Simulation summary

RPBE predicts that the (110) facet of W (4.5 Å film) has a work function of 4.4 eV. Experiment gives it a work function of 5.1 eV (single crystal, (110) face, photoemission).